Computed values

At the SCAN level, ZrWO4 (Pc) shows a theoretical E_gap of 0.00 eV.
At the DFT (r2SCAN) level, AgGa2 (P4/mmm) (remark: doubtful: it includes the strain energy of another functional's geometry) shows an E_form of 0.05 eV atom⁻¹.
According to MACE-MPA-0 (machine-learned potential), CrMoN2 (P-3m1) has a Voigt–Reuss–Hill shear modulus of 191.5 GPa, a VRH-averaged elastic modulus E of 497.1 GPa, a c11 of 628.0 GPa, a c12 of 268.3 GPa, a c13 of 291.6 GPa and a c33 of 755.2 GPa.
In the lab, LiMnPO4 (olivine, Pnma) shows an ordered moment of 5.2 μB (for Mn, neutron diffraction). At the PBE+U level, LiMnPO4 (P-421m) (remark: not the ground state) shows a largest local magnetic moment (spin contribution) of 4.061 Bohr magnetons.
According to PBE+D3(BJ), TaSnS2Te2 (P-6m2) has an E_form of -0.56 eV atom⁻¹.
At the optB88-vdW level, YPt4B (P6/mmm) (remark: doubtful: it includes the strain energy of another functional's geometry) shows an E_form of -0.76 eV atom⁻¹.
At the DFT (PBEsol) level, Ag2TaNbO6 (R3) (+1.6% biaxial strain parallel to (11-20)) (remark: doubtful) shows a hole eff. mass (directional harmonic avg.) of 1.692 m₀.
According to DFT (PBE), ZrOS (F-43m) (keeping the CeOS lattice) has an average nearest-neighbour interatomic distance of 2.646 Å and a mean Zr-site bond distance (CN = 8) of 2.646 Å.
According to DFT (PBEsol), GaAl2P3 (P3m1) (-1.5% biaxial strain in the (11-20) plane) has a cell length a of 3.828 Å, a c of 9.314 Å, a D_calc of 3.006 g/cc, an average nearest-neighbour interatomic distance of 2.340 Å, a shortest P–X distance (X in the first shell) of 2.337 Å and a distance from phosphorus to the furthest atom in its first coordination sphere of 2.356 Å.
At the DFT (r2SCAN) level, novgorodovaite (CaCH2O3Cl) (+1% biaxial strain parallel to (001)) shows an energy relative to the unstrained structure of 0.739 meV/atom and an average in-plane stress (tensile positive) of 1.371 GPa.
At the MACE-MPA-0 (machine-learned potential) level, TaPt3 (Pm-3m) shows a lowest optical phonon frequency at Γ (imaginary shown as negative) of 85.89 cm-1.
According to DFT-LDA, hexagonal close-packed Nb (remark: without LO-TO splitting) has a top zone-centre optical mode of 247 cm-1.
At the DFT (r2SCAN) level, Li2BiNbO6 (P4/m) shows a cell length a of 5.479 Å, a c of 4.006 Å, a D_calc of 5.685 g/cc and an average nearest-neighbour interatomic distance of 2.070 Å.
According to LAK, L12 Fe3Pd (Pm-3m) (pressure 3 GPa, Pm-3m symmetry before optimization) has a total magnetic moment per atom of 2.27 Bohr magnetons per atom.
At the DFT-LDA level, AgCuTcCl6 (R3) shows a cell volume per atom of 19.9 Å³ per atom.
According to MACE-MPA-0 (machine-learned potential), SiNbN2 (P3m1) has an E_form of -0.79 eV atom⁻¹.